Computed values

1. cubic SiC [F-43m], recoil event initiated on the carbon sublattice, bonded to 4 Si, 184-atom cell at 0 K, kicked along [-0.2 -1 -0.57], 29° from pointing at a bonded neighbour, on a line that passes 0.9 Å from the Si atom 1.6 Å ahead: r2SCAN molecular dynamics maximum displacement of the primary knock-on atom after a recoil of 35.7 eV 2.62 Å, maximum displacement of the primary knock-on atom after a recoil of 42.8 eV 2.53 Å, maximum displacement of the primary knock-on atom after a recoil of 51.4 eV 2.61 Å, maximum displacement of the primary knock-on atom after a recoil of 61.6 eV 2.72 Å, maximum displacement of the primary knock-on atom after a recoil of 74 eV 2.87 Å, maximum displacement of the primary knock-on atom after a recoil of 81 eV 5.17 Å
2. WS2, recoil event initiated on the tungsten sublattice, 2H polytype, bonded to 6 S, 150-atom cell at 0 K, at r2SCAN+rVV10's lattice, kicked along [-1 0.5 0.5 0.29], 24° from pointing at a bonded neighbour, on a line that passes 1.0 Å from the S atom 2.2 Å ahead: r2SCAN molecular dynamics maximum displacement of the primary knock-on atom after a recoil of 6.91 eV 0.87 Å, maximum displacement of the primary knock-on atom after a recoil of 11.9 eV 1.57 Å, maximum displacement of the primary knock-on atom after a recoil of 14.3 eV 2.06 Å, maximum displacement of the primary knock-on atom after a recoil of 17.2 eV 2.62 Å, maximum displacement of the primary knock-on atom after a recoil of 18.8 eV 2.90 Å, maximum displacement of the primary knock-on atom after a recoil of 20.6 eV 3.39 Å
3. InGaZnO4, recoiling O atom, layered, Ga/Zn-ordered structure, axes b < a < c, bonded to 2 Ga and 2 Zn, 182-atom cell at 0 K, kicked along [1 -0.3 -0.75], 42° from pointing at a bonded neighbour, on a line that passes 0.3 Å from the O atom 2.6 Å ahead: r2SCAN molecular dynamics (remark: may be off, as a trajectory didn't conserve energy well) maximum displacement of the primary knock-on atom after a recoil of 22.6 eV 2.61 Å, maximum displacement of the primary knock-on atom after a recoil of 24.8 eV 2.60 Å
4. HfO2, recoil event initiated on the oxygen sublattice, monoclinic baddeleyite structure, axes a < b < c, β = 99°, bonded to 3 Hf, 192-atom cell at 0 K, kicked along [0.28 -0.91 -1], 45° from pointing at a bonded neighbour, on a line that passes 0.3 Å from the O atom 2.5 Å ahead: r2SCAN molecular dynamics maximum displacement of the primary knock-on atom after a recoil of 11.9 eV 1.08 Å, maximum displacement of the primary knock-on atom after a recoil of 17.2 eV 1.39 Å, maximum displacement of the primary knock-on atom after a recoil of 20.6 eV 1.69 Å, maximum displacement of the primary knock-on atom after a recoil of 24.8 eV 2.21 Å, maximum displacement of the primary knock-on atom after a recoil of 29.7 eV 2.56 Å, maximum displacement of the primary knock-on atom after a recoil of 35.7 eV 2.71 Å
5. cubic AlSb [F-43m], recoil event initiated on the antimony sublattice, bonded to 4 Al, 144-atom cell at 0 K, kicked about 3° off [111], 68° from pointing at a bonded neighbour, on a line that passes 2.3 Å from the Al atom 4.6 Å ahead: r2SCAN molecular dynamics maximum displacement of the primary knock-on atom after a recoil of 6.91 eV 2.35 Å, maximum displacement of the primary knock-on atom after a recoil of 8.29 eV 2.62 Å, maximum displacement of the primary knock-on atom after a recoil of 9.95 eV 2.96 Å, maximum displacement of the primary knock-on atom after a recoil of 11.9 eV 3.60 Å, maximum displacement of the primary knock-on atom after a recoil of 13.1 eV 5.56 Å, maximum displacement of the primary knock-on atom after a recoil of 14.3 eV 5.89 Å
6. AlF3, recoil event initiated on the fluorine sublattice, α-AlF3 structure, bonded to 2 Al, 176-atom cell at 0 K, kicked about 3° off the line of one of its bonds, towards that neighbour, 3° from pointing at a bonded neighbour, 124° from the c axis, on a line that passes 0.1 Å from the Al atom 1.8 Å ahead: r2SCAN molecular dynamics maximum displacement of the primary knock-on atom after a recoil of 11.9 eV 0.67 Å, maximum displacement of the primary knock-on atom after a recoil of 17.2 eV 0.75 Å, maximum displacement of the primary knock-on atom after a recoil of 24.8 eV 0.82 Å, maximum displacement of the primary knock-on atom after a recoil of 29.7 eV 0.86 Å, maximum displacement of the primary knock-on atom after a recoil of 35.7 eV 0.90 Å, maximum displacement of the primary knock-on atom after a recoil of 42.8 eV 0.94 Å
7. WSe2, recoil event initiated on the tungsten sublattice, 2H polytype, bonded to 6 Se, 150-atom cell at 0 K, at r2SCAN+rVV10's lattice, kicked along [1 -0.71 -0.29 -0.73], 24° from pointing at a bonded neighbour, on a line that passes 1.0 Å from the Se atom 2.3 Å ahead: r2SCAN molecular dynamics maximum displacement of the primary knock-on atom after a recoil of 6.91 eV 0.81 Å, maximum displacement of the primary knock-on atom after a recoil of 11.9 eV 1.18 Å, maximum displacement of the primary knock-on atom after a recoil of 17.2 eV 2.63 Å, maximum displacement of the primary knock-on atom after a recoil of 20.6 eV 3.09 Å, maximum displacement of the primary knock-on atom after a recoil of 24.8 eV 4.26 Å, maximum displacement of the primary knock-on atom after a recoil of 27.1 eV 4.27 Å